Compound, Space group, Case, Method, Remark, Isotropic hf interaction constant a of ⁶⁹Ga [MHz], ⁶⁹Ga anisotropic hyperfine parameter b (A∥ = a + 2b) [MHz]
α-gallium nitride, -, "calcium substitutional on gallium adjacent to a cadmium substitutional on gallium, charge +1, spin 3/2, about C1 symmetry, nucleus: Ga with 4 N at 1.91 to 1.95 Å, 4.09 Å from the atom with the most spin", DD-PBE0 on HSE06 geometries, a state with opposed spins is lower; the ground state is unsure; the isotropic part lacks core polarization, -31.9, 0.52
zinc-blende GaAs, F-43m, "Ti on Ga's site, charge 0, spin 1/2, about D2d symmetry, nucleus: Ga with 4 As at 2.45 to 2.46 Å, 4.01 Å from the atom with the most spin, mean of 4 alike", PBEsol on HSE06 geometries, a mean over unlike nuclei or directions; another electronic state than HSE06's; the isotropic part lacks core polarization, 78.8, 1.13
β-Ga2O3, C2/m, "Li on Ga's site next to interstitial H, charge +1, spin 1, on the Ga site with 4 O at a mean 1.84 Å, about Cs symmetry, nucleus: Ga with 6 O at 1.93 to 2.07 Å, 2.0 Å from the atom with the most spin, mean of 2 alike", DD-PBE0 on HSE06 geometries, the isotropic part lacks core polarization, -29.1, -0.26
zinc-blende gallium phosphide, -, "phosphorus-on-gallium antisite defect, charge -1, spin 1/2, about C3v symmetry, nucleus: Ga with 4 P at 2.35 to 2.36 Å, 6.93 Å from the atom with the most spin, mean of 3 alike", DD-PBE0 on HSE06 geometries, "rough, as it's sensitive to the k-mesh; the isotropic part lacks core polarization", 24.3, 1.08